Simulation summary

When As<sub>O</sub> in monoclinic ZrO<sub>2</sub> (O sublattice position coordinated by 3 Zr atoms, mean separation 2.09 Å, total spin magnetization 1 μB (charge state 0), 0 μB (charge state -1)) is calculated with r²SCAN (remark: it has rearranged away from the named sites; one charge is never the lowest (negative U); such values missed their lab check), the emission linewidth at 0 K for electron capture by the 0 charge state is 0.48 eV.
When Ga<sub>Si</sub>–B<sub>Si</sub> in diamond cubic Si (total magnetic moment 0 μB for q = 0 and 1 μB for q = -1) is calculated with HISS (remark: the spin is unsure; such values missed their lab check), the emission linewidth at 0 K for electron capture by the 0 charge state is 0.15 eV.
We ran HSE06 on H<sub>i</sub>–N<sub>C</sub> in C (No. 227) (total magnetic moment 1 μB for q = +1 and 0 μB for q = 0) (remark: such values missed their lab check) and found that its emission linewidth at 0 K for electron capture by the +1 charge state is 0.65 eV.
When V<sub>O</sub>–Si<sub>Hf</sub> in monoclinic HfO<sub>2</sub> (No. 14) (3-fold Hf-coordinated O site, mean distance 2.08 Å, total magnetic moment 0 μB for q = -2 and 1 μB for q = -3, metastable configuration for q = -3) is calculated with DD-r2SCAN (remark: a lower electronic state was found; it has rearranged away from the named sites; one charge is never the lowest (negative U); the host also self-traps holes; such values missed their lab check), the photoluminescence linewidth at 0 K for recombination of a valence-band hole with the defect in charge state -3 is 0.46 eV.
When interstitial O next to interstitial O in beta-Si3N4 (P63/m) (net spin 0 μB at charge 0 and 1 μB at charge -1, in a metastable form at charge -1) is calculated with HISS (remark: a lower electronic state was found; such values missed their lab check), the emission linewidth at 0 K for electron capture by the 0 charge state is 0.60 eV and the photoluminescence linewidth at 0 K for recombination of a valence-band hole with the defect in charge state -1 is 0.63 eV.